{"compound": "bare Si(100), with buckled dimers (p(2×2))", "system": "S atom (bonded to H and C, and to Si of the surface) of intact adsorbed EtSH, coverage 0.85 per nm²", "method": "r²SCAN+rVV10", "remark": "at best metastable, as a reacted form is lower", "interatomic distance between bonded S and H atoms [Å]": 1.37, "interatomic distance between bonded S and C atoms [Å]": 1.83, "adsorbate–surface S–Si bond length [Å]": 2.31, "Δz above the uppermost heavy atom of the adsorbate-free surface [Å]": 1.7}
{"compound": "SiO2(101) (α-cristobalite, single SiOH: 4.9 nm⁻²)", "system": "S atom (in C12H15HfS; bonded to H and Hf; accepting 2 H bonds from O) of the adsorbed product of the step O-Hf(MeCp)2(OMe)* + H2S → O-Hf(MeCp)2(SH)* + MeOH (earlier: Hf(MeCp)2Me(OMe) binds at O-H and loses Me as CH4), coverage 0.61 per nm²", "method": "r²SCAN+rVV10", "remark": "the product may have lower forms", "interatomic distance between bonded S and H atoms [Å]": 1.34, "interatomic distance between bonded S and Hf atoms [Å]": 2.52, "smallest hydrogen–acceptor separation in hydrogen bonds donated to this atom by oxygen [Å]": 2.25, "Δz above the uppermost heavy atom of the adsorbate-free surface [Å]": 2.2}
{"compound": "OH-terminated amorphous Al2O3 (7.2 OH nm⁻²)", "system": "S atom (bonded to H and C, and to Al of the surface) of intact adsorbed EtSH, coverage 0.90 per nm²", "method": "r²SCAN+rVV10", "remark": "one small patch, and a learned potential made the glass; the surface is metastable, as it has a lower form", "interatomic distance between bonded S and H atoms [Å]": 1.34, "interatomic distance between bonded S and C atoms [Å]": 1.83, "adsorbate–surface S–Al bond length [Å]": 2.56, "Δz above the uppermost heavy atom of the adsorbate-free surface [Å]": 0.4}
{"compound": "clean (0001) surface of ruthenium", "system": "S atom (bonded to H and C, and to 2 Ru of the surface) of intact adsorbed EtSH, coverage 0.99 per nm²", "method": "r²SCAN+rVV10", "remark": "at best metastable, as a reacted form is lower", "interatomic distance between bonded S and H atoms [Å]": 1.36, "interatomic distance between bonded S and C atoms [Å]": 1.84, "d_min(S_ads–Ru_surf) [Å]": 2.30, "largest S(adsorbate)–Ru(surface) bond distance [Å]": 2.31, "Δz above the uppermost heavy atom of the adsorbate-free surface [Å]": 1.9}
{"compound": "zinc-blende ZnS(110), with one H2S for each top Zn, a third of them split into SH and H", "system": "surface S atom (bonded to H and Zn, and to Hf of the adsorbate; 0.3 Å below the adsorbate-free surface's top heavy atom; one of 2 alike) beside the adsorbed product of the step S-H* + HfCl4 → S-HfCl3* + HCl, coverage 0.82 per nm²", "method": "r²SCAN+rVV10", "remark": "the surface is metastable, as it has a lower form; the product may have lower forms", "interatomic distance between bonded S and H atoms [Å]": 1.34, "interatomic distance between bonded S and Zn atoms [Å]": 2.29, "distance from surface S to the bonded Hf atom of the adsorbate [Å]": 2.65}
{"compound": "hydroxyl-covered wurtzite-type ZnO(0001) bearing 5.6 bridge-bonded OH groups per square nanometer", "system": "S atom (in SH; bonded to H, and to Zn of the surface; accepting an H bond from O) of reacted H2S (split into SH (on Zn) and H (on O)), coverage 0.92 per nm²", "method": "r²SCAN+rVV10", "remark": "the slab has an unscreened polarization field; other products may be lower", "interatomic distance between bonded S and H atoms [Å]": 1.35, "adsorbate–surface S–Zn bond length [Å]": 2.30, "length of the hydrogen bond accepted from oxygen, measured between H and the acceptor [Å]": 2.26, "Δz above the uppermost heavy atom of the adsorbate-free surface [Å]": 1.2}